Relaxed structures from a DFT study of these cases:
- an O vacancy with added 2 H near the interface of amorphous HfO2 on amorphous InGa3Zn2O8
- an O vacancy near the interface of amorphous HfO2 on amorphous InGa3Zn2O8

They can include metastable forms and reference structures, such as a clean host or a free molecule. Learned potentials proposed many of the starting structures, and made any amorphous part.

A periodic cell (Ga30H2Hf40In10O159Zn20, charge +3, net moment 1 μB), relaxed in HSE06:
261
Lattice="11 0 0 0 11 0 0 0 25.96" pbc="T T T"
O 6.316 8.386 0.009
Ga 0.862 4.84 0.212
O 0.621 1.311 0.369
Ga 1.815 9.334 0.561
O 4.507 5.739 0.728
O 4.288 10.981 0.656
O 0.613 7.97 0.779
O 3.463 8.46 0.909
Zn 4.754 1.885 1.004
O 10.267 5.822 0.952
In 9.722 2.429 1.093
O 7.705 9.953 1.337
Zn 7.273 0.845 1.727
O 1.83 5.485 1.697
O 7.195 5.868 1.723
Zn 7.098 7.965 1.793
In 9.774 9.83 1.857
O 1.005 10.337 1.933
Ga 1.388 1.277 2.122
Zn 5.72 4.58 2.109
Ga 4.497 9.768 2.092
O 3.139 2.009 2.183
O 6.212 2.614 2.151
Ga 0.508 6.762 2.276
O 9.078 7.792 2.337
O 0.58 3.006 2.379
O 9.331 0.867 2.48
O 8.894 3.713 2.546
Ga 8.912 5.592 2.537
In 3.452 6.762 2.45
Zn 2.633 3.826 2.702
O 5.213 8.068 2.846
O 5.764 0.044 2.994
O 1.705 7.85 3.157
O 4.231 4.912 3.373
O 3.328 10.157 3.46
Zn 7.554 2.864 3.62
O 10.603 5.769 3.554
Zn 4.035 0.996 3.695
Ga 1.501 9.656 3.727
Ga 0.179 4.05 3.874
O 10.286 9.655 4.014
O 1.167 0.74 4.068
O 8.21 6.055 4.302
In 10.086 0.805 4.502
In 9.049 7.963 4.482
Ga 6.747 10.641 4.469
O 1.908 4.233 4.576
Ga 5.439 7.875 4.68
O 7.091 8.874 4.671
O 8.027 0.955 4.947
O 3.455 6.892 4.884
O 10.252 2.958 5.029
O 6.628 3.568 5.103
Ga 3.457 5.052 5.155
O 3.71 1.902 5.301
Ga 7.221 5.203 5.538
O 1.615 9.329 5.595
O 5.885 6.428 5.678
O 5.903 0.206 6.005
In 1.911 1.222 6.007
Zn 5.078 2.899 6.141
Ga 2.744 8.03 6.106
O 4.561 8.7 6.318
O 9.726 7.911 6.449
O 10.799 0.352 6.577
Zn 10.986 9.359 6.643
Ga 7.459 1.101 6.754
Ga 10.489 3.382 6.784
O 4.083 4.516 6.834
Ga 4.73 10.377 7.1
O 1.094 2.646 7.302
O 10.559 5.128 7.301
O 7.926 5.226 7.289
Zn 5.649 7.273 7.341
O 3.031 0.007 7.417
O 6.337 2.332 7.557
O 9.132 2.336 7.59
Ga 9.196 6.573 7.569
O 2.059 7.428 7.71
O 8.307 10.797 7.839
Ga 9.931 0.657 8.241
O 7.364 7.682 8.235
Zn 0.96 5.889 8.262
In 7.728 3.598 8.622
O 5.743 10.388 8.638
Ga 4.208 4.678 8.743
O 0.387 9.858 8.666
O 4.585 6.63 8.83
Ga 7.456 9.446 8.852
Ga 2.193 10.336 8.909
Zn 1.798 2.659 9.002
Zn 5.476 1.506 9.152
O 3.815 2.881 9.157
O 10.197 6.9 9.193
Ga 2.88 7.382 9.422
O 2.422 5.467 9.603
O 3.453 9.17 9.62
O 6.074 4.632 9.694
O 1.956 0.782 9.984
O 7.161 2.072 10.036
In 6.415 6.708 10.028
Ga 10.736 8.698 9.978
O 9.881 1.06 10.105
O 8.966 9.302 10.13
O 8.887 4.156 10.441
O 6.458 8.855 10.513
O 1.338 7.848 10.571
Ga 4.896 9.896 10.626
Ga 9.567 5.88 10.65
O 4.88 0.701 10.828
O 1.189 3.172 10.755
Ga 8.244 1.007 11.03
In 3.342 2.006 11.142
Zn 0.486 0.496 11.171
O 8.132 6.822 11.194
Zn 7.072 3.604 11.387
Ga 1.907 4.829 11.415
O 0.005 5.357 11.648
O 4.932 6.683 11.618
O 3.612 3.995 11.746
Ga 8 8.781 11.667
O 0.123 9.654 11.85
In 10.282 3.186 11.93
H 4.711 7.558 12.024
O 7.75 10.72 12.232
Ga 4.914 5.026 12.412
Ga 1.156 8.076 12.447
O 4.524 9.259 12.378
O 8.078 2.254 12.51
O 2.151 6.358 12.768
O 2.816 1.017 12.884
O 10.978 1.393 12.879
O 1.323 3.807 13.294
O 10.64 7.46 13.382
O 7.707 8.271 13.383
Zn 10.311 10.428 13.431
Zn 3.329 10.255 13.506
Zn 5.947 8.927 13.632
O 9.723 4.202 13.722
Hf 0.255 5.554 13.804
O 2.176 8.623 14.009
Hf 7.445 0.949 14.068
Hf 1.649 2.068 14.068
O 4.465 5.266 14.201
H 6.987 5.41 14.476
Hf 3.212 6.932 14.639
Zn 9.092 7.653 14.594
O 8.847 10.723 14.72
O 5.696 1.911 14.858
O 4.991 7.87 14.982
O 7.037 4.668 15.086
O 6.133 10.402 15.141
O 0.329 10.537 15.091
O 8.585 2.138 15.306
O 1.671 5.728 15.291
Hf 5.014 3.707 15.368
O 3.084 10.796 15.388
O 3.103 2.936 15.451
O 10.046 5.937 15.527
Hf 9.052 4.101 15.679
O 0.642 1.952 15.801
Hf 9.971 0.788 16.099
Hf 1.575 9.417 16.138
O 8.031 7.805 16.21
Hf 4.743 0.467 16.312
Hf 6.214 8.656 16.51
O 2.718 7.665 16.551
O 10.965 8.075 16.75
O 10.894 4.036 16.929
Hf 0.62 6.143 17.011
Hf 1.831 2.952 17.195
O 5.35 4.052 17.232
O 8.298 4.389 17.512
O 4.768 9.762 17.496
O 9.979 10.385 17.559
O 6.043 1.165 17.698
O 5.474 7.166 17.67
O 3.515 1.778 17.807
Hf 9.137 8.489 17.843
O 9.55 1.865 17.862
O 2.143 10.073 17.875
O 2.098 4.821 17.966
O 7.375 9.592 18.017
Hf 6.791 5.61 18.12
Hf 3.591 8.059 18.456
O 1.059 1.738 18.605
O 10.69 5.759 18.83
O 8.163 6.88 18.803
Hf 5.251 2.747 18.91
Hf 10.019 3.67 18.856
O 1.646 7.533 19.021
Hf 2.682 0.462 19.339
Hf 10.154 0.49 19.262
Hf 6.565 0.008 19.378
O 6.069 4.668 19.634
O 10.113 8.381 19.607
O 3.792 6.381 19.652
O 6.946 2.083 19.874
Hf 1.759 5.635 19.914
O 4.657 0.915 19.976
O 3.432 9.418 20.023
O 8.738 4.52 20.114
O 0.672 3.918 20.247
O 0.816 10.726 20.155
O 8.47 10.813 20.169
O 9.878 2.125 20.459
O 4.132 3.401 20.469
Hf 9.452 6.452 20.477
Hf 0.891 8.746 20.593
O 6.224 9.787 21.005
O 2.348 1.596 21.127
Hf 4.675 5.293 21.275
O 0.393 6.742 21.277
Hf 7.594 3.312 21.366
O 8.12 7.672 21.39
Hf 0.564 2.345 21.551
O 2.612 5.553 21.745
Hf 4.407 9.044 21.878
Hf 8.184 9.613 21.882
O 5.301 7.174 21.993
O 10.341 9.469 21.975
Hf 4.173 2.006 22.075
O 6.58 4.894 22.088
O 2.317 8.4 22.093
O 9.089 5.57 22.386
O 6.196 2.162 22.518
O 4.21 10.957 22.522
O 4.196 3.973 22.941
O 8.665 2.816 22.988
Hf 7.241 6.659 22.966
O 0.461 3.501 23.136
Hf 1.643 6.743 23.106
O 0.441 0.952 23.225
O 7.258 8.69 23.529
O 8.74 10.733 23.537
Hf 10.738 10.156 23.808
Hf 9.62 4.399 23.938
O 3.157 1.696 24.029
O 0.344 8.182 23.965
O 4.292 8.915 24.009
Hf 7.079 2.192 24.436
O 3.129 6.365 24.396
O 0.322 5.777 24.521
O 5.814 5.976 24.492
Hf 3.924 10.844 24.568
O 6.072 0.291 24.671
Hf 1.256 2.194 24.677
O 8.556 6.443 24.669
Hf 4.136 4.494 24.843
O 1.904 10.263 24.949
O 8.03 3.882 25.14
Hf 7.523 9.974 25.18
O 5.401 2.994 25.414
Hf 10.212 7.35 25.413
Hf 4.658 7.466 25.375
O 10.676 3.483 25.541
O 2.327 3.821 25.489
O 9.644 9.391 25.549
Zn 7.22 5.474 25.826
O 8.189 1.24 25.892

A periodic cell (Ga30H2Hf40In10O159Zn20, charge +2), relaxed in HSE06:
261
Lattice="11 0 0 0 11 0 0 0 25.96" pbc="T T T"
O 6.315 8.394 0.01
Ga 0.863 4.851 0.209
O 0.621 1.323 0.372
Ga 1.813 9.345 0.567
O 4.504 5.751 0.731
O 4.292 10.991 0.66
O 0.605 7.986 0.786
O 3.463 8.472 0.915
Zn 4.752 1.895 1.007
O 10.266 5.835 0.952
In 9.717 2.448 1.099
O 7.7 9.967 1.335
Zn 7.273 0.858 1.733
O 1.826 5.5 1.695
O 7.184 5.876 1.721
Zn 7.087 7.977 1.799
In 9.767 9.839 1.858
O 0.999 10.35 1.935
Ga 1.38 1.291 2.127
Zn 5.713 4.589 2.111
Ga 4.496 9.783 2.101
O 3.132 2.023 2.18
O 6.209 2.625 2.156
Ga 0.502 6.77 2.278
O 9.06 7.801 2.343
O 0.566 3.022 2.381
O 9.324 0.88 2.482
Ga 8.894 5.61 2.547
In 3.451 6.777 2.456
O 8.883 3.729 2.555
Zn 2.618 3.839 2.698
O 5.212 8.084 2.861
O 5.758 0.059 3
O 1.698 7.863 3.157
O 4.219 4.919 3.369
O 3.318 10.182 3.458
Zn 7.543 2.881 3.64
O 10.586 5.785 3.557
Zn 4.032 1.019 3.704
Ga 1.491 9.673 3.726
Ga 0.153 4.06 3.88
O 10.272 9.667 4.006
O 1.155 0.763 4.067
O 8.177 6.073 4.302
In 10.071 0.812 4.51
In 9.035 7.975 4.491
Ga 6.731 10.66 4.485
O 1.886 4.25 4.564
Ga 5.439 7.883 4.703
O 7.083 8.895 4.68
O 3.461 6.905 4.868
O 8.009 0.977 4.955
O 10.229 2.967 5.034
O 6.602 3.593 5.11
Ga 3.437 5.061 5.145
O 3.695 1.967 5.283
Ga 7.214 5.219 5.568
O 1.599 9.341 5.583
O 5.89 6.458 5.729
O 5.877 0.231 6.009
In 1.898 1.285 5.998
Ga 2.731 8.042 6.084
Zn 5.066 2.928 6.175
O 4.539 8.717 6.319
O 9.713 7.927 6.452
O 10.782 0.361 6.567
Zn 10.983 9.364 6.65
Ga 7.447 1.12 6.772
Ga 10.432 3.399 6.797
O 4.046 4.556 6.823
Ga 4.711 10.393 7.112
O 1.045 2.662 7.31
O 7.972 5.198 7.277
O 10.56 5.151 7.265
O 3.013 0.055 7.387
Zn 5.606 7.29 7.396
O 6.319 2.332 7.583
O 9.09 2.343 7.609
Ga 9.179 6.589 7.578
O 2.007 7.433 7.663
O 8.291 10.797 7.834
Ga 9.915 0.659 8.233
O 7.365 7.668 8.234
Zn 0.951 5.862 8.255
O 5.74 10.367 8.633
In 7.685 3.621 8.698
Ga 4.196 4.715 8.73
O 0.366 9.876 8.66
Ga 7.44 9.431 8.848
O 4.524 6.742 8.915
Ga 2.163 10.408 8.884
Zn 1.772 2.704 9.007
O 3.773 2.911 9.135
Zn 5.466 1.561 9.179
O 10.19 6.903 9.196
O 6.001 4.72 9.429
Ga 2.803 7.445 9.371
O 2.392 5.491 9.583
O 3.403 9.225 9.557
O 1.932 0.831 9.978
Ga 10.718 8.706 9.977
O 9.875 1.051 10.088
O 7.126 2.127 10.136
In 6.4 6.678 10.056
O 8.95 9.32 10.125
O 8.86 4.167 10.492
O 6.422 8.832 10.513
O 1.323 7.867 10.57
Ga 4.856 9.898 10.598
Ga 9.558 5.882 10.663
O 4.83 0.707 10.777
O 1.146 3.207 10.759
Ga 8.249 0.997 11.022
In 3.342 2.056 11.14
Zn 0.48 0.507 11.163
O 8.133 6.853 11.18
Ga 1.911 4.848 11.415
Zn 7.119 3.543 11.688
O 3.604 4.051 11.716
O 0.001 5.39 11.668
Ga 7.974 8.813 11.667
H 4.246 6.902 11.779
O 0.126 9.661 11.847
O 5.153 6.592 11.901
In 10.283 3.172 11.959
O 7.71 10.704 12.209
O 4.431 9.293 12.315
Ga 5.15 4.729 12.426
O 8.269 2.153 12.543
Ga 1.171 8.101 12.462
O 2.183 6.395 12.738
O 2.883 1.072 12.907
O 0.05 1.377 12.893
O 1.311 3.828 13.303
Zn 5.757 8.284 13.255
O 10.644 7.484 13.403
O 7.647 8.242 13.368
Zn 10.38 10.447 13.444
Zn 3.399 10.286 13.527
O 9.695 4.215 13.736
Hf 0.225 5.563 13.807
O 2.189 8.607 14.038
Hf 7.453 0.843 14.078
Hf 1.686 2.095 14.073
O 4.445 5.193 14.196
H 7.069 5.264 14.407
Hf 3.216 6.857 14.617
Zn 9.068 7.663 14.563
O 8.893 10.668 14.716
O 5.715 1.898 14.844
O 4.979 7.834 14.956
O 0.361 10.526 15.119
O 7.071 4.687 15.176
O 6.189 10.438 15.221
O 8.594 2.093 15.315
O 1.657 5.706 15.278
Hf 5.042 3.695 15.367
O 3.114 10.793 15.393
O 3.123 2.923 15.481
O 10.05 5.918 15.547
Hf 9.074 4.059 15.71
O 0.655 1.954 15.798
Hf 9.995 0.773 16.101
Hf 1.619 9.388 16.119
O 8.054 7.808 16.193
Hf 4.783 0.469 16.3
Hf 6.236 8.682 16.41
O 2.731 7.616 16.554
O 10.988 8.07 16.759
O 10.912 4.024 16.949
Hf 0.633 6.144 17.008
Hf 1.847 2.942 17.203
O 5.365 4.049 17.242
O 8.323 4.37 17.544
O 4.794 9.744 17.477
O 5.498 7.176 17.633
O 9.984 10.377 17.567
O 6.056 1.172 17.711
O 3.527 1.788 17.838
Hf 9.136 8.482 17.835
O 9.572 1.859 17.865
O 2.188 10.044 17.87
O 2.117 4.815 17.966
O 7.384 9.581 18.004
Hf 6.789 5.613 18.086
Hf 3.635 8.057 18.424
O 1.071 1.708 18.603
O 10.713 5.755 18.838
O 8.18 6.863 18.794
Hf 5.268 2.747 18.91
Hf 10.032 3.665 18.863
O 1.675 7.531 19.029
Hf 2.707 0.446 19.331
Hf 10.179 0.481 19.258
Hf 6.581 10.995 19.362
O 6.101 4.677 19.63
O 3.822 6.372 19.639
O 10.124 8.375 19.605
O 6.962 2.08 19.88
Hf 1.782 5.633 19.903
O 4.675 0.912 19.986
O 3.469 9.409 20.019
O 0.703 3.91 20.246
O 8.777 4.513 20.15
O 0.84 10.711 20.152
O 8.482 10.809 20.162
O 9.903 2.112 20.463
O 4.156 3.406 20.474
Hf 9.463 6.457 20.473
Hf 0.909 8.734 20.576
O 6.238 9.79 21.005
O 2.364 1.591 21.125
Hf 4.692 5.301 21.264
O 0.405 6.74 21.279
Hf 7.594 3.317 21.36
O 8.123 7.678 21.384
Hf 0.584 2.347 21.547
O 2.631 5.565 21.74
Hf 4.421 9.05 21.87
Hf 8.194 9.619 21.875
O 5.312 7.182 21.994
O 10.345 9.474 21.973
Hf 4.184 2.007 22.069
O 6.591 4.902 22.092
O 2.326 8.407 22.093
O 9.101 5.599 22.403
O 6.202 2.166 22.526
O 4.221 10.96 22.528
O 4.202 3.976 22.941
O 8.67 2.827 22.985
Hf 7.249 6.67 22.966
O 0.466 3.504 23.137
Hf 1.65 6.752 23.097
O 0.45 0.956 23.229
O 7.262 8.7 23.528
O 8.743 10.742 23.535
Hf 10.74 10.162 23.801
Hf 9.628 4.403 23.931
O 3.161 1.701 24.032
O 0.353 8.191 23.967
O 4.294 8.92 24.013
Hf 7.083 2.204 24.438
O 3.131 6.371 24.397
O 0.326 5.786 24.519
O 5.813 5.984 24.493
Hf 3.928 10.848 24.57
O 6.077 0.3 24.676
Hf 1.26 2.201 24.679
O 8.551 6.465 24.68
Hf 4.139 4.502 24.836
O 1.909 10.272 24.955
O 8.034 3.895 25.136
Hf 7.525 9.98 25.177
O 5.405 3.005 25.419
Hf 10.216 7.357 25.41
Hf 4.658 7.473 25.378
O 10.678 3.494 25.544
O 2.329 3.83 25.49
O 9.643 9.399 25.548
Zn 7.221 5.484 25.826
O 8.193 1.258 25.895

A periodic cell (Ga30H2Hf40In10O159Zn20, charge +2), relaxed in HSE06:
261
Lattice="11 0 0 0 11 0 0 0 25.96" pbc="T T T"
O 6.318 8.381 0.005
Ga 0.861 4.84 0.205
O 0.624 1.313 0.371
Ga 1.813 9.333 0.564
O 4.505 5.74 0.721
O 4.293 10.983 0.653
O 0.616 7.964 0.77
O 10.263 5.821 0.947
O 3.465 8.463 0.906
Zn 4.752 1.887 1.009
In 9.72 2.436 1.099
O 7.697 9.957 1.331
Zn 7.271 0.85 1.729
O 1.826 5.487 1.689
O 7.187 5.868 1.717
Zn 7.093 7.967 1.798
In 9.766 9.833 1.859
O 0.995 10.336 1.929
Ga 1.38 1.279 2.129
O 6.211 2.616 2.149
Zn 5.719 4.58 2.116
Ga 4.498 9.774 2.094
O 3.132 2.013 2.181
Ga 0.501 6.758 2.272
O 9.071 7.794 2.333
O 0.564 3.007 2.38
In 3.448 6.77 2.45
O 9.322 0.87 2.481
O 8.879 3.715 2.549
Ga 8.898 5.594 2.543
Zn 2.622 3.831 2.693
O 5.211 8.075 2.848
O 5.757 0.05 2.998
O 1.696 7.852 3.147
O 4.22 4.921 3.361
O 3.313 10.166 3.445
O 10.591 5.769 3.55
Zn 7.548 2.859 3.638
Zn 4.021 0.999 3.706
Ga 1.489 9.658 3.726
Ga 0.164 4.048 3.882
O 10.278 9.659 4.003
O 1.158 0.749 4.066
O 8.188 6.064 4.292
In 10.077 0.805 4.511
In 9.044 7.966 4.487
Ga 6.738 10.653 4.479
O 1.897 4.24 4.555
Ga 5.436 7.883 4.689
O 7.089 8.886 4.663
O 8.015 0.974 4.948
O 3.45 6.905 4.878
O 10.237 2.962 5.04
O 6.598 3.583 5.096
Ga 3.441 5.063 5.139
O 3.693 1.916 5.302
Ga 7.218 5.207 5.551
O 1.608 9.333 5.584
O 5.89 6.445 5.693
O 5.892 0.223 6.006
In 1.893 1.241 6.017
Ga 2.742 8.04 6.112
Zn 5.067 2.905 6.162
O 4.554 8.722 6.302
O 9.728 7.916 6.445
O 10.786 0.348 6.567
Zn 10.997 9.351 6.663
Ga 7.457 1.115 6.771
Ga 10.448 3.398 6.804
O 4.048 4.525 6.802
Ga 4.723 10.392 7.11
O 1.05 2.638 7.318
O 10.574 5.147 7.285
O 7.979 5.195 7.258
O 3.018 0.018 7.411
Zn 5.649 7.294 7.357
O 6.324 2.325 7.577
O 9.099 2.339 7.607
Ga 9.182 6.586 7.576
O 2.013 7.469 7.703
O 8.301 10.794 7.832
Ga 9.924 0.656 8.239
O 7.383 7.672 8.223
Zn 0.948 5.9 8.282
O 5.745 10.374 8.633
In 7.69 3.62 8.686
Ga 4.214 4.718 8.699
O 0.37 9.883 8.672
O 4.529 6.722 8.81
Ga 7.448 9.433 8.847
Ga 2.178 10.381 8.919
Zn 1.779 2.709 9.013
O 3.782 2.918 9.144
Zn 5.461 1.566 9.182
O 10.187 6.908 9.198
O 6.01 4.714 9.41
Ga 2.853 7.417 9.413
O 2.406 5.491 9.594
O 3.416 9.209 9.629
O 1.935 0.826 9.987
In 6.373 6.678 10.041
Ga 10.721 8.709 9.983
O 9.859 1.055 10.095
O 7.111 2.144 10.137
O 8.952 9.321 10.132
O 8.854 4.173 10.485
O 6.432 8.835 10.498
O 1.321 7.859 10.575
Ga 4.883 9.898 10.617
Ga 9.55 5.886 10.664
O 4.836 0.703 10.795
O 1.146 3.212 10.763
Ga 8.227 1.013 11.022
In 3.343 2.052 11.146
Zn 0.47 0.518 11.166
O 8.118 6.849 11.174
Ga 1.925 4.859 11.415
O 4.923 6.567 11.618
Zn 7.086 3.604 11.664
O 10.996 5.392 11.665
Ga 7.968 8.78 11.653
O 3.575 4.012 11.789
O 0.123 9.665 11.846
In 10.282 3.194 11.958
H 4.699 7.428 12.017
O 7.671 10.724 12.212
Ga 5.108 4.838 12.387
O 4.511 9.271 12.369
O 8.242 2.189 12.54
Ga 1.154 8.088 12.454
O 2.125 6.375 12.777
O 2.843 1.035 12.891
O 0.018 1.38 12.898
O 1.273 3.812 13.326
O 10.638 7.493 13.413
O 7.694 8.285 13.377
Zn 10.352 10.433 13.438
Zn 3.327 10.263 13.495
Zn 5.922 8.904 13.607
O 9.677 4.248 13.729
Hf 0.239 5.573 13.809
O 2.189 8.623 14.014
Hf 7.473 0.925 14.057
Hf 1.667 2.08 14.067
O 4.466 5.245 14.19
H 7.035 5.332 14.447
Hf 3.232 6.883 14.604
Zn 9.079 7.673 14.581
O 8.87 10.706 14.712
O 5.724 1.899 14.851
O 4.988 7.871 14.983
O 6.151 10.39 15.147
O 0.341 10.514 15.113
O 7.062 4.719 15.188
O 8.612 2.128 15.313
Hf 5.033 3.711 15.34
O 1.677 5.72 15.287
O 3.107 10.787 15.393
O 3.127 2.924 15.462
O 10.065 5.935 15.559
Hf 9.072 4.094 15.695
O 0.665 1.933 15.805
Hf 9.991 0.778 16.1
Hf 1.611 9.392 16.119
O 8.041 7.804 16.204
Hf 4.769 0.471 16.29
Hf 6.218 8.651 16.493
O 2.73 7.63 16.551
O 10.987 8.073 16.764
O 10.917 4.02 16.938
Hf 0.647 6.145 17.008
Hf 1.85 2.941 17.194
O 5.354 4.038 17.221
O 8.327 4.357 17.544
O 4.788 9.761 17.499
O 9.972 10.374 17.563
O 6.06 1.159 17.695
O 5.482 7.161 17.665
O 3.53 1.768 17.813
Hf 9.146 8.473 17.834
O 9.571 1.851 17.868
O 2.172 10.039 17.874
O 2.118 4.808 17.972
O 7.384 9.575 18.021
Hf 6.796 5.592 18.078
Hf 3.606 8.054 18.439
O 1.078 1.717 18.603
O 10.71 5.747 18.835
O 8.176 6.853 18.789
Hf 5.263 2.738 18.896
Hf 10.034 3.658 18.855
O 1.659 7.523 19.025
Hf 2.697 0.444 19.327
Hf 10.165 0.473 19.261
Hf 6.571 10.992 19.365
O 6.091 4.665 19.614
O 3.804 6.372 19.648
O 10.118 8.37 19.607
O 6.955 2.073 19.87
Hf 1.77 5.624 19.908
O 4.668 0.906 19.974
O 3.446 9.406 20.025
O 8.771 4.503 20.14
O 0.831 10.71 20.15
O 8.473 10.807 20.168
O 0.694 3.903 20.25
O 9.896 2.106 20.462
O 4.152 3.396 20.464
Hf 9.458 6.444 20.47
Hf 0.902 8.733 20.584
O 6.23 9.78 21.003
O 2.361 1.583 21.123
Hf 4.685 5.29 21.26
O 0.399 6.734 21.278
Hf 7.596 3.304 21.356
O 8.12 7.667 21.38
Hf 0.578 2.335 21.547
O 2.623 5.55 21.743
Hf 4.415 9.039 21.873
Hf 8.188 9.607 21.874
O 5.306 7.17 21.991
O 10.344 9.466 21.97
Hf 4.181 1.999 22.066
O 6.588 4.891 22.077
O 2.32 8.396 22.095
O 9.096 5.582 22.396
O 6.201 2.155 22.518
O 4.217 10.952 22.523
O 4.203 3.967 22.935
O 8.667 2.814 22.983
Hf 7.245 6.656 22.961
O 0.462 3.493 23.135
Hf 1.645 6.739 23.099
O 0.447 0.945 23.226
O 7.26 8.687 23.524
O 8.741 10.729 23.533
Hf 10.738 10.151 23.802
Hf 9.624 4.393 23.93
O 3.158 1.692 24.026
O 0.344 8.179 23.961
O 4.293 8.912 24.009
Hf 7.081 2.192 24.434
O 3.13 6.362 24.392
O 0.322 5.774 24.516
O 5.814 5.972 24.485
Hf 3.925 10.841 24.566
O 6.076 0.288 24.669
Hf 1.258 2.19 24.677
O 8.551 6.449 24.673
Hf 4.138 4.491 24.834
O 1.907 10.261 24.95
O 8.03 3.884 25.131
Hf 7.523 9.97 25.175
O 5.402 2.992 25.412
Hf 10.211 7.348 25.41
Hf 4.659 7.462 25.375
O 10.675 3.481 25.54
O 2.328 3.82 25.483
O 9.643 9.389 25.547
Zn 7.219 5.474 25.823
O 8.191 1.245 25.89
